First-principles data

1. FePd₈ intermetallic [No. 139]: DFT-PBEsol mean spin polarisation of the phonon-limited current 64 %, maximum spin polarization of the phonon-limited current over all directions 64 %, absolute value of the average spin polarisation of the phonon-limited current 64 %, electron-phonon resistivity at 300 K along the direction of highest conductivity 5.65 uOhm cm
2. Fe₄Co₅ intermetallic [No. 139]: DFT-PBEsol mean spin polarisation of the phonon-limited current 94 %, maximum spin polarization of the phonon-limited current over all directions 95 %, absolute value of the average spin polarisation of the phonon-limited current 94 %, electron-phonon resistivity at 300 K along the direction of highest conductivity 2.62 uOhm cm
3. Fe13Pt3 [Amm2]: DFT-PBEsol mean spin polarisation of the phonon-limited current 93 %, maximum spin polarization of the phonon-limited current over all directions 95 %, absolute value of the average spin polarisation of the phonon-limited current 93 %, electron-phonon resistivity at 300 K along the direction of highest conductivity 7.94 uOhm cm
4. Fe3CoGa [Cm]: DFT-PBEsol mean spin polarisation of the phonon-limited current 92 %, maximum spin polarization of the phonon-limited current over all directions 95 %, absolute value of the average spin polarisation of the phonon-limited current 92 %, electron-phonon resistivity at 300 K along the direction of highest conductivity 11.41 uOhm cm
5. FeCo₅ intermetallic [No. 65]: DFT-PBEsol mean spin polarisation of the phonon-limited current 92 %, maximum spin polarization of the phonon-limited current over all directions 92 %, absolute value of the average spin polarisation of the phonon-limited current 92 %, electron-phonon resistivity at 300 K along the direction of highest conductivity 2.32 uOhm cm